Simulation summary

crystal & space group & system & method & result \\
\hline
NaTlO & Pmmn, #59 & manganese on the thallium site, 1/8 substitution & r2SCAN meta-GGA & lattice constant a 3.408 Å; length of lattice vector b 4.630 Å; unit-cell parameter c 7.094 Å; ⟨d$_{NN}$⟩ (dopant site, 2-fold coordination) 1.916 Å; ΔV$_{atom}$/V$_{atom}$ -7.790 % \\
HfSiC2 & P63mc & B substituting for Si (site 2 of 2), 1 in 12 & r2SCAN meta-GGA & lattice constant a 3.287 Å; unit-cell parameter c 22.13 Å; ⟨d$_{NN}$⟩ (dopant site, 4-fold coordination) 1.881 Å; ΔV$_{atom}$/V$_{atom}$ -0.967 % \\
ordered In$_{0.25}$Ga$_{0.5}$Al$_{0.25}$Sb & I-42m, #121 & - & r2SCAN meta-GGA & lattice constant a 6.242 Å; unit-cell parameter c 12.51 Å \\
Sc$_3$N$_2$ & P-3m1, #164 & carbon on the nitrogen site, 1/14 substitution & r2SCAN meta-GGA & lattice constant a 3.219 Å; unit-cell parameter c 7.943 Å; ⟨d$_{NN}$⟩ (dopant site, 6-fold coordination) 2.250 Å; ΔV$_{atom}$/V$_{atom}$ 0.800 % \\
Ga$_6$P$_3$As$_2$Sb & Pmm2, #25 & - & r2SCAN meta-GGA & lattice constant a 3.985 Å; length of lattice vector b 3.985 Å; unit-cell parameter c 16.90 Å \\
chalcopyrite magnesium germanium phosphide & - & beryllium on the magnesium site, 1/10 substitution & r2SCAN meta-GGA & lattice constant a 5.687 Å; unit-cell parameter c 10.68 Å; ⟨d$_{NN}$⟩ (dopant site, 4-fold coordination) 2.271 Å; ΔV$_{atom}$/V$_{atom}$ -2.103 % \\
Ba$_5$Al$_5$Sn & P-6m2, #187 & bismuth on the tin site, 1/4 substitution & r2SCAN meta-GGA & lattice constant a 6.062 Å; unit-cell parameter c 11.26 Å; ⟨d$_{NN}$⟩ (dopant site, 5-fold coordination) 3.595 Å; ΔV$_{atom}$/V$_{atom}$ 0.072 % \\
chalcopyrite silver indium diselenide & - & phosphorus on the selenium site, 1/20 substitution & r2SCAN meta-GGA & lattice constant a 6.139 Å; unit-cell parameter c 11.82 Å; ⟨d$_{NN}$⟩ (dopant site, 4-fold coordination) 2.459 Å; ΔV$_{atom}$/V$_{atom}$ -0.862 % \\
diamond cubic silicon & - & iron on a lattice site, 1/32 substitution & r2SCAN meta-GGA & lattice constant a 5.423 Å; ⟨d$_{NN}$⟩ (dopant site, 4-fold coordination) 2.256 Å; ΔV$_{atom}$/V$_{atom}$ -0.949 % \\
ScCuHfS$_4$ & Imma, #74 & phosphorus on the sulfur site (next to 1 Cu, 1 Hf and 2 Sc), 1/16 substitution & r2SCAN meta-GGA & lattice constant a 7.341 Å; length of lattice vector b 7.330 Å; unit-cell parameter c 10.45 Å; ⟨d$_{NN}$⟩ (dopant site, 4-fold coordination) 2.484 Å; ΔV$_{atom}$/V$_{atom}$ 0.206 % \\
ZrNi$_6$Al & P4/mmm, #123 & - & r2SCAN meta-GGA & lattice constant a 3.664 Å; unit-cell parameter c 7.069 Å \\
disilicon dinitride oxide (Si$_2$N$_2$O) & Cmc2$_1$, #36 & selenium on the oxygen site, 1/12 substitution & HSE06 hybrid DFT & lattice constant a 8.998 Å; length of lattice vector b 5.500 Å; unit-cell parameter c 4.858 Å; ⟨d$_{NN}$⟩ (dopant site, 2-fold coordination) 2.212 Å; ΔV$_{atom}$/V$_{atom}$ 1.094 % \\